First-principles data

Compound; Space group; Method; Result
GaAg2BaS4; I222; DFT (r2SCAN); "imaginary part of the interband dielectric function at 3 eV 1.0; imaginary part of the interband dielectric function at 5 eV 7.3"
Mg4YS5; I4/mmm; DFT (r2SCAN); "imaginary part of the interband dielectric function at 0.5 eV 3.1; imaginary part of the interband dielectric function at 0.75 eV 2.3; imaginary part of the interband dielectric function at 1 eV 0.78; imaginary part of the interband dielectric function at 1.25 eV 1.9; imaginary part of the interband dielectric function at 1.5 eV 1.2; imaginary part of the interband dielectric function at 2 eV 0.53"
HgMgSc2; Fm-3m; DFT (r2SCAN); "imaginary part of the interband dielectric function at 0.5 eV 91; imaginary part of the interband dielectric function at 0.75 eV 30; imaginary part of the interband dielectric function at 1 eV 23; imaginary part of the interband dielectric function at 1.25 eV 24; imaginary part of the interband dielectric function at 1.5 eV 18; imaginary part of the interband dielectric function at 2 eV 14"
AgCaO2; Pmma; DFT (r2SCAN); "imaginary part of the interband dielectric function at 3 eV 1.7; imaginary part of the interband dielectric function at 5 eV 2.0"
AgSe2; C2/m; r2SCAN+rVV10; "imaginary part of the interband dielectric function at 3 eV 3.3; imaginary part of the interband dielectric function at 5 eV 6.6"
Sn2CuHf6; P-62m; DFT (r2SCAN); "imaginary part of the interband dielectric function at 3 eV 11; imaginary part of the interband dielectric function at 5 eV 9.3"
YMg4Pt2; P42/mnm; DFT (r2SCAN); "imaginary part of the interband dielectric function at 0.5 eV 82; imaginary part of the interband dielectric function at 0.75 eV 49; imaginary part of the interband dielectric function at 1 eV 30; imaginary part of the interband dielectric function at 1.25 eV 25; imaginary part of the interband dielectric function at 1.5 eV 23; imaginary part of the interband dielectric function at 2 eV 17"
In4Ca9N; I4/m; DFT (r2SCAN); "imaginary part of the interband dielectric function at 0.5 eV 40; imaginary part of the interband dielectric function at 0.75 eV 39; imaginary part of the interband dielectric function at 1 eV 33; imaginary part of the interband dielectric function at 1.25 eV 19; imaginary part of the interband dielectric function at 1.5 eV 16; imaginary part of the interband dielectric function at 2 eV 8.1"
IrCo2MgC; P4/mmm; DFT (r2SCAN); "imaginary part of the interband dielectric function at 3 eV 11; imaginary part of the interband dielectric function at 5 eV 8.1"
VAsP; C2/m; DFT (r2SCAN); "imaginary part of the interband dielectric function at 0.5 eV 22; imaginary part of the interband dielectric function at 0.75 eV 18; imaginary part of the interband dielectric function at 1 eV 17; imaginary part of the interband dielectric function at 1.25 eV 16; imaginary part of the interband dielectric function at 1.5 eV 17; imaginary part of the interband dielectric function at 2 eV 17"
AgPd2Y; Fm-3m; DFT (r2SCAN); "imaginary part of the interband dielectric function at 0.5 eV 37; imaginary part of the interband dielectric function at 0.75 eV 16; imaginary part of the interband dielectric function at 1 eV 9.1; imaginary part of the interband dielectric function at 1.25 eV 5.8; imaginary part of the interband dielectric function at 1.5 eV 4.1; imaginary part of the interband dielectric function at 2 eV 7.0"
Co2Pd; I4/mmm; DFT (r2SCAN); "imaginary part of the interband dielectric function at 3 eV 12; imaginary part of the interband dielectric function at 5 eV 5.0"
Zn2CoMg; I4/mmm; DFT (r2SCAN); "imaginary part of the interband dielectric function at 3 eV 20; imaginary part of the interband dielectric function at 5 eV 6.0"
Cu2TiZr2Hf; P4mm; DFT (r2SCAN); "imaginary part of the interband dielectric function at 3 eV 12; imaginary part of the interband dielectric function at 5 eV 10"
Zn2Rh2W; Cmmm; DFT (r2SCAN); "imaginary part of the interband dielectric function at 0.5 eV 45; imaginary part of the interband dielectric function at 0.75 eV 30; imaginary part of the interband dielectric function at 1 eV 34; imaginary part of the interband dielectric function at 1.25 eV 33; imaginary part of the interband dielectric function at 1.5 eV 36; imaginary part of the interband dielectric function at 2 eV 31"
Pt3PdSr4; Pmm2; DFT (r2SCAN); "imaginary part of the interband dielectric function at 0.5 eV 33; imaginary part of the interband dielectric function at 0.75 eV 24; imaginary part of the interband dielectric function at 1 eV 20; imaginary part of the interband dielectric function at 1.25 eV 20; imaginary part of the interband dielectric function at 1.5 eV 17; imaginary part of the interband dielectric function at 2 eV 12"
YPd2B2C; I4/mmm; DFT (r2SCAN); "imaginary part of the interband dielectric function at 0.5 eV 21; imaginary part of the interband dielectric function at 0.75 eV 20; imaginary part of the interband dielectric function at 1 eV 16; imaginary part of the interband dielectric function at 1.25 eV 12; imaginary part of the interband dielectric function at 1.5 eV 9.1; imaginary part of the interband dielectric function at 2 eV 8.4"
NiRhCu4; P4/mmm; DFT (r2SCAN); "imaginary part of the interband dielectric function at 0.5 eV 93; imaginary part of the interband dielectric function at 0.75 eV 49; imaginary part of the interband dielectric function at 1 eV 37; imaginary part of the interband dielectric function at 1.25 eV 30; imaginary part of the interband dielectric function at 1.5 eV 27; imaginary part of the interband dielectric function at 2 eV 18"
La2Zn6Si3; P-62m; DFT (r2SCAN); "imaginary part of the interband dielectric function at 0.5 eV 20; imaginary part of the interband dielectric function at 0.75 eV 28; imaginary part of the interband dielectric function at 1 eV 26; imaginary part of the interband dielectric function at 1.25 eV 25; imaginary part of the interband dielectric function at 1.5 eV 30; imaginary part of the interband dielectric function at 2 eV 34"
CoVB; Cmcm; DFT (r2SCAN); "imaginary part of the interband dielectric function at 0.5 eV 57; imaginary part of the interband dielectric function at 0.75 eV 43; imaginary part of the interband dielectric function at 1 eV 31; imaginary part of the interband dielectric function at 1.25 eV 27; imaginary part of the interband dielectric function at 1.5 eV 24; imaginary part of the interband dielectric function at 2 eV 23"
Ti3AuC; Cmcm; DFT (r2SCAN); "imaginary part of the interband dielectric function at 3 eV 12; imaginary part of the interband dielectric function at 5 eV 8.8"
Mn4NbTi; R3m; DFT (r2SCAN); "imaginary part of the interband dielectric function at 0.5 eV 54; imaginary part of the interband dielectric function at 0.75 eV 45; imaginary part of the interband dielectric function at 1 eV 42; imaginary part of the interband dielectric function at 1.25 eV 32; imaginary part of the interband dielectric function at 1.5 eV 37; imaginary part of the interband dielectric function at 2 eV 29"
Pd4SrSbAs2; P4/mmm; DFT (r2SCAN); "imaginary part of the interband dielectric function at 3 eV 7.6; imaginary part of the interband dielectric function at 5 eV 6.3"
ZnPd4Y5; P4/mmm; DFT (r2SCAN); "imaginary part of the interband dielectric function at 3 eV 5.6; imaginary part of the interband dielectric function at 5 eV 9.9"